Within Boltzmann equation in PET-OMat, on a structure that the potential relaxed and DFT didn't, Co3Mn5O9 in P21 (temperature: 300) is found to have an off-diagonal fraction κOD/κL at room temperature (phonon Boltzmann transport, MLFF) of 18.33 %, a 4ph share of the total scattering rate of heat-carrying phonons at room temperature (phonon BTE with an ML potential) of 9.6 %, a Λ50 at room temperature (phonon BTE, MLIP) of 23.1 nm, a lattice thermal conductivity κa at room temperature (Boltzmann transport, ML potential) of 2.64 W/(m·K), a MLIP-BTE κl ∥ b at room temperature of 3.25 W/(m·K) and a MLIP-based BTE lattice thermal conductivity along c at room temperature of 3.13 W/(m·K). Within Boltzmann equation in PET-MAD, on a structure that the potential relaxed and DFT didn't, Zn2NI in Pna21 (temperature: 300) is found to have an off-diagonal fraction κOD/κL at room temperature (phonon Boltzmann transport, MLFF) of 20.85 %, a 4ph share of the total scattering rate of heat-carrying phonons at room temperature (phonon BTE with an ML potential) of 19.5 %, a Λ50 at room temperature (phonon BTE, MLIP) of 6.2 nm, a lattice thermal conductivity κa at room temperature (Boltzmann transport, ML potential) of 1.44 W/(m·K), a MLIP-BTE κl ∥ b at room temperature of 1.25 W/(m·K) and a MLIP-based BTE lattice thermal conductivity along c at room temperature of 1.62 W/(m·K). Within Boltzmann equation in PET-MAD, on a structure that the potential relaxed and DFT didn't, Ga2LiCsS2Cl4 in P1 (temperature: 300) is found to have an off-diagonal fraction κOD/κL at room temperature (phonon Boltzmann transport, MLFF) of 20.75 %, a 4ph share of the total scattering rate of heat-carrying phonons at room temperature (phonon BTE with an ML potential) of 15.6 %, a Λ50 at room temperature (phonon BTE, MLIP) of 10.7 nm, a lattice thermal conductivity κa at room temperature (Boltzmann transport, ML potential) of 0.50 W/(m·K), a MLIP-BTE κl ∥ b at room temperature of 0.52 W/(m·K) and a MLIP-based BTE lattice thermal conductivity along c at room temperature of 0.68 W/(m·K). NiHgO2 in R-3m (temperature: 300) was studied in Boltzmann equation in PET-OMat, on a structure that the potential relaxed and DFT didn't, where its off-diagonal fraction κOD/κL at room temperature (phonon Boltzmann transport, MLFF) equals 0.66 %, its 4ph share of the total scattering rate of heat-carrying phonons at room temperature (phonon BTE with an ML potential) equals 7.7 %, its Λ50 at room temperature (phonon BTE, MLIP) equals 66.6 nm, its lattice thermal conductivity κa at room temperature (Boltzmann transport, ML potential) equals 13.95 W/(m·K), its MLIP-BTE κl ∥ b at room temperature equals 13.95 W/(m·K) and its MLIP-based BTE lattice thermal conductivity along c at room temperature equals 28.23 W/(m·K). BeSiO3 in Ibam (temperature: 300) was studied in Boltzmann equation in PET-MAD, on a structure that the potential relaxed and DFT didn't, where its off-diagonal fraction κOD/κL at room temperature (phonon Boltzmann transport, MLFF) equals 1.96 %, its 4ph share of the total scattering rate of heat-carrying phonons at room temperature (phonon BTE with an ML potential) equals 8.7 %, its Λ50 at room temperature (phonon BTE, MLIP) equals 90.7 nm, its lattice thermal conductivity κa at room temperature (Boltzmann transport, ML potential) equals 32.01 W/(m·K), its MLIP-BTE κl ∥ b at room temperature equals 22.27 W/(m·K) and its MLIP-based BTE lattice thermal conductivity along c at room temperature equals 27.44 W/(m·K). Cu2PbO2 in C2/c (temperature: 300) was studied in Boltzmann equation in PET-MAD, on a structure that the potential relaxed and DFT didn't, where its off-diagonal fraction κOD/κL at room temperature (phonon Boltzmann transport, MLFF) equals 5.09 %, its 4ph share of the total scattering rate of heat-carrying phonons at room temperature (phonon BTE with an ML potential) equals 18.4 %, its Λ50 at room temperature (phonon BTE, MLIP) equals 19.7 nm, its lattice thermal conductivity κa at room temperature (Boltzmann transport, ML potential) equals 3.56 W/(m·K), its MLIP-BTE κl ∥ b at room temperature equals 2.71 W/(m·K) and its MLIP-based BTE lattice thermal conductivity along c at room temperature equals 2.71 W/(m·K). MgVO2 in R-3m (temperature: 300) was studied in Boltzmann equation in PET-OMat, on a structure that the potential relaxed and DFT didn't, where its off-diagonal fraction κOD/κL at room temperature (phonon Boltzmann transport, MLFF) equals 0.79 %, its 4ph share of the total scattering rate of heat-carrying phonons at room temperature (phonon BTE with an ML potential) equals 12.4 %, its Λ50 at room temperature (phonon BTE, MLIP) equals 20.9 nm, its lattice thermal conductivity κa at room temperature (Boltzmann transport, ML potential) equals 26.13 W/(m·K), its MLIP-BTE κl ∥ b at room temperature equals 26.13 W/(m·K) and its MLIP-based BTE lattice thermal conductivity along c at room temperature equals 20.25 W/(m·K). Within Boltzmann equation in PET-MAD, on a structure that the potential relaxed and DFT didn't, yttrium tungstate in P-1 (temperature: 300) is found to have an off-diagonal fraction κOD/κL at room temperature (phonon Boltzmann transport, MLFF) of 34.00 %, a 4ph share of the total scattering rate of heat-carrying phonons at room temperature (phonon BTE with an ML potential) of 9.0 %, a Λ50 at room temperature (phonon BTE, MLIP) of 7.6 nm, a lattice thermal conductivity κa at room temperature (Boltzmann transport, ML potential) of 1.61 W/(m·K), a MLIP-BTE κl ∥ b at room temperature of 1.42 W/(m·K) and a MLIP-based BTE lattice thermal conductivity along c at room temperature of 1.49 W/(m·K). scandium arsenate in I41/amd (temperature: 300) was studied in Boltzmann equation in PET-MAD, on a structure that the potential relaxed and DFT didn't, where its off-diagonal fraction κOD/κL at room temperature (phonon Boltzmann transport, MLFF) equals 5.00 %, its 4ph share of the total scattering rate of heat-carrying phonons at room temperature (phonon BTE with an ML potential) equals 6.0 %, its Λ50 at room temperature (phonon BTE, MLIP) equals 26.7 nm, its lattice thermal conductivity κa at room temperature (Boltzmann transport, ML potential) equals 9.35 W/(m·K), its MLIP-BTE κl ∥ b at room temperature equals 9.35 W/(m·K) and its MLIP-based BTE lattice thermal conductivity along c at room temperature equals 13.49 W/(m·K). NiMg3O4 in Pm-3m (temperature: 300, grain: 20) was studied in Boltzmann equation in PET-OMat, on a structure that the potential relaxed and DFT didn't, where its off-diagonal fraction κOD/κL at room temperature (phonon Boltzmann transport, MLFF) equals 2.21 %, its 4ph share of the total scattering rate of heat-carrying phonons at room temperature (phonon BTE with an ML potential) equals 6.9 %, its Λ50 at room temperature (phonon BTE, MLIP) equals 98.8 nm, its lattice thermal conductivity κa at room temperature (Boltzmann transport, ML potential) equals 27.03 W/(m·K), its MLIP-BTE κl ∥ b at room temperature equals 27.03 W/(m·K) and its MLIP-based BTE lattice thermal conductivity along c at room temperature equals 27.03 W/(m·K). LiNaK4P18 in P1 (temperature: 300) was studied in Boltzmann equation in PET-MAD, on a structure that the potential relaxed and DFT didn't, where its off-diagonal fraction κOD/κL at room temperature (phonon Boltzmann transport, MLFF) equals 57.52 %, its 4ph share of the total scattering rate of heat-carrying phonons at room temperature (phonon BTE with an ML potential) equals 20.5 %, its Λ50 at room temperature (phonon BTE, MLIP) equals 5.7 nm, its lattice thermal conductivity κa at room temperature (Boltzmann transport, ML potential) equals 0.28 W/(m·K), its MLIP-BTE κl ∥ b at room temperature equals 0.27 W/(m·K) and its MLIP-based BTE lattice thermal conductivity along c at room temperature equals 0.27 W/(m·K). Si3P4 in C2/m (temperature: 300) was studied in Boltzmann equation in PET-MAD, on a structure that the potential relaxed and DFT didn't, where its off-diagonal fraction κOD/κL at room temperature (phonon Boltzmann transport, MLFF) equals 0.38 %, its 4ph share of the total scattering rate of heat-carrying phonons at room temperature (phonon BTE with an ML potential) equals 7.8 %, its Λ50 at room temperature (phonon BTE, MLIP) equals 163.3 nm, its lattice thermal conductivity κa at room temperature (Boltzmann transport, ML potential) equals 10.70 W/(m·K), its MLIP-BTE κl ∥ b at room temperature equals 59.01 W/(m·K) and its MLIP-based BTE lattice thermal conductivity along c at room temperature equals 15.85 W/(m·K). Within Boltzmann equation in PET-MAD, on a structure that the potential relaxed and DFT didn't, CdInGaGeN4 in Pc (temperature: 300) is found to have an off-diagonal fraction κOD/κL at room temperature (phonon Boltzmann transport, MLFF) of 0.30 %, a 4ph share of the total scattering rate of heat-carrying phonons at room temperature (phonon BTE with an ML potential) of 4.1 %, a Λ50 at room temperature (phonon BTE, MLIP) of 348.7 nm, a lattice thermal conductivity κa at room temperature (Boltzmann transport, ML potential) of 32.94 W/(m·K), a MLIP-BTE κl ∥ b at room temperature of 31.24 W/(m·K) and a MLIP-based BTE lattice thermal conductivity along c at room temperature of 32.56 W/(m·K). Within Boltzmann equation in PET-MAD, on a structure that the potential relaxed and DFT didn't, Ga19Sb15P4 in R3 (temperature: 300) is found to have an off-diagonal fraction κOD/κL at room temperature (phonon Boltzmann transport, MLFF) of 1.75 %, a 4ph share of the total scattering rate of heat-carrying phonons at room temperature (phonon BTE with an ML potential) of 9.5 %, a Λ50 at room temperature (phonon BTE, MLIP) of 427.8 nm, a lattice thermal conductivity κa at room temperature (Boltzmann transport, ML potential) of 14.35 W/(m·K), a MLIP-BTE κl ∥ b at room temperature of 14.35 W/(m·K) and a MLIP-based BTE lattice thermal conductivity along c at room temperature of 13.54 W/(m·K). Within Boltzmann equation in PET-MAD, on a structure that the potential relaxed and DFT didn't, TiGeO4 in Cmmm (temperature: 300) is found to have an off-diagonal fraction κOD/κL at room temperature (phonon Boltzmann transport, MLFF) of 2.89 %, a 4ph share of the total scattering rate of heat-carrying phonons at room temperature (phonon BTE with an ML potential) of 7.0 %, a Λ50 at room temperature (phonon BTE, MLIP) of 21.4 nm, a lattice thermal conductivity κa at room temperature (Boltzmann transport, ML potential) of 15.76 W/(m·K), a MLIP-BTE κl ∥ b at room temperature of 12.71 W/(m·K) and a MLIP-based BTE lattice thermal conductivity along c at room temperature of 25.04 W/(m·K). Within Boltzmann equation in PET-MAD, on a structure that the potential relaxed and DFT didn't, NiLi2O3 in C2/m (temperature: 300) is found to have an off-diagonal fraction κOD/κL at room temperature (phonon Boltzmann transport, MLFF) of 4.00 %, a 4ph share of the total scattering rate of heat-carrying phonons at room temperature (phonon BTE with an ML potential) of 11.0 %, a Λ50 at room temperature (phonon BTE, MLIP) of 26.4 nm, a lattice thermal conductivity κa at room temperature (Boltzmann transport, ML potential) of 15.27 W/(m·K), a MLIP-BTE κl ∥ b at room temperature of 13.55 W/(m·K) and a MLIP-based BTE lattice thermal conductivity along c at room temperature of 8.20 W/(m·K). WRb2O2F4 in Cm (temperature: 300) was studied in Boltzmann equation in PET-MAD, on a structure that the potential relaxed and DFT didn't, where its off-diagonal fraction κOD/κL at room temperature (phonon Boltzmann transport, MLFF) equals 25.00 %, its 4ph share of the total scattering rate of heat-carrying phonons at room temperature (phonon BTE with an ML potential) equals 21.0 %, its Λ50 at room temperature (phonon BTE, MLIP) equals 4.6 nm, its lattice thermal conductivity κa at room temperature (Boltzmann transport, ML potential) equals 0.73 W/(m·K), its MLIP-BTE κl ∥ b at room temperature equals 0.75 W/(m·K) and its MLIP-based BTE lattice thermal conductivity along c at room temperature equals 0.65 W/(m·K). Within Boltzmann equation in PET-MAD, on a structure that the potential relaxed and DFT didn't, GaSiAsSe in P-6m2 (temperature: 300) is found to have an off-diagonal fraction κOD/κL at room temperature (phonon Boltzmann transport, MLFF) of 0.04 %, a 4ph share of the total scattering rate of heat-carrying phonons at room temperature (phonon BTE with an ML potential) of 10.5 %, a Λ50 at room temperature (phonon BTE, MLIP) of 206.4 nm, a lattice thermal conductivity κa at room temperature (Boltzmann transport, ML potential) of 65.96 W/(m·K), a MLIP-BTE κl ∥ b at room temperature of 65.96 W/(m·K) and a MLIP-based BTE lattice thermal conductivity along c at room temperature of 1.62 W/(m·K). Within Boltzmann equation in PET-MAD, on a structure that the potential relaxed and DFT didn't, zinc cobaltite in Fd-3m (temperature: 300) is found to have an off-diagonal fraction κOD/κL at room temperature (phonon Boltzmann transport, MLFF) of 1.43 %, a 4ph share of the total scattering rate of heat-carrying phonons at room temperature (phonon BTE with an ML potential) of 3.6 %, a Λ50 at room temperature (phonon BTE, MLIP) of 173.8 nm, a lattice thermal conductivity κa at room temperature (Boltzmann transport, ML potential) of 54.65 W/(m·K), a MLIP-BTE κl ∥ b at room temperature of 54.65 W/(m·K) and a MLIP-based BTE lattice thermal conductivity along c at room temperature of 54.65 W/(m·K). lead pyrophosphate in P-1 (temperature: 300) was studied in Boltzmann equation in PET-MAD, on a structure that the potential relaxed and DFT didn't, where its off-diagonal fraction κOD/κL at room temperature (phonon Boltzmann transport, MLFF) equals 49.12 %, its 4ph share of the total scattering rate of heat-carrying phonons at room temperature (phonon BTE with an ML potential) equals 13.9 %, its Λ50 at room temperature (phonon BTE, MLIP) equals 7.0 nm, its lattice thermal conductivity κa at room temperature (Boltzmann transport, ML potential) equals 0.80 W/(m·K), its MLIP-BTE κl ∥ b at room temperature equals 0.82 W/(m·K) and its MLIP-based BTE lattice thermal conductivity along c at room temperature equals 0.78 W/(m·K). BaPbHf2B4O12 in P-1 (temperature: 300) was studied in Boltzmann equation in PET-MAD, on a structure that the potential relaxed and DFT didn't, where its off-diagonal fraction κOD/κL at room temperature (phonon Boltzmann transport, MLFF) equals 36.07 %, its 4ph share of the total scattering rate of heat-carrying phonons at room temperature (phonon BTE with an ML potential) equals 16.1 %, its Λ50 at room temperature (phonon BTE, MLIP) equals 2.2 nm, its lattice thermal conductivity κa at room temperature (Boltzmann transport, ML potential) equals 1.61 W/(m·K), its MLIP-BTE κl ∥ b at room temperature equals 1.46 W/(m·K) and its MLIP-based BTE lattice thermal conductivity along c at room temperature equals 1.01 W/(m·K). Within Boltzmann equation in PET-MAD, on a structure that the potential relaxed and DFT didn't, hafnium oxide in P42/mnm (temperature: 300, grain: 20) is found to have an off-diagonal fraction κOD/κL at room temperature (phonon Boltzmann transport, MLFF) of 0.97 %, a 4ph share of the total scattering rate of heat-carrying phonons at room temperature (phonon BTE with an ML potential) of 4.4 %, a Λ50 at room temperature (phonon BTE, MLIP) of 41.4 nm, a lattice thermal conductivity κa at room temperature (Boltzmann transport, ML potential) of 21.95 W/(m·K), a MLIP-BTE κl ∥ b at room temperature of 21.95 W/(m·K) and a MLIP-based BTE lattice thermal conductivity along c at room temperature of 31.19 W/(m·K). As measured, HfO2 (monoclinic, P21/c) has a thermal conductivity of 1.14 W/(m K). Within Boltzmann equation in PET-MAD, on a structure that the potential relaxed and DFT didn't, PdCuO2 in Pmmm (temperature: 300) is found to have an off-diagonal fraction κOD/κL at room temperature (phonon Boltzmann transport, MLFF) of 0.00 %, a 4ph share of the total scattering rate of heat-carrying phonons at room temperature (phonon BTE with an ML potential) of 7.0 %, a Λ50 at room temperature (phonon BTE, MLIP) of 73.3 nm, a lattice thermal conductivity κa at room temperature (Boltzmann transport, ML potential) of 32.06 W/(m·K), a MLIP-BTE κl ∥ b at room temperature of 58.96 W/(m·K) and a MLIP-based BTE lattice thermal conductivity along c at room temperature of 34.97 W/(m·K). Nb4Sr3O8Te in P21/m (temperature: 300) was studied in Boltzmann equation in PET-MAD, on a structure that the potential relaxed and DFT didn't, where its off-diagonal fraction κOD/κL at room temperature (phonon Boltzmann transport, MLFF) equals 3.37 %, its 4ph share of the total scattering rate of heat-carrying phonons at room temperature (phonon BTE with an ML potential) equals 5.0 %, its Λ50 at room temperature (phonon BTE, MLIP) equals 19.4 nm, its lattice thermal conductivity κa at room temperature (Boltzmann transport, ML potential) equals 10.97 W/(m·K), its MLIP-BTE κl ∥ b at room temperature equals 9.74 W/(m·K) and its MLIP-based BTE lattice thermal conductivity along c at room temperature equals 2.79 W/(m·K).